Y3GaO [Pm-3m]; HISS; Poisson's ratio from the Hill-averaged bulk and shear moduli: 0.260; polycrystalline longitudinal sound velocity: 5.341 km/s; transverse sound velocity vt of the polycrystalline aggregate: 3.044 km/s; Debye temperature from elastic wave velocities: 367.9 K
ScTaO4 [I41/amd]; HSE06; calculated min. direct gap: 5.621 eV
Cu2In [C2/c]; CHGNet 0.3.0 (machine-learned potential); atomic volume: 15 A^3/atom
Sc2GeSe [R-3m]; r²SCAN; frequency of the lowest Γ-point optical mode (negative values denote imaginary frequencies): 145.6 cm⁻¹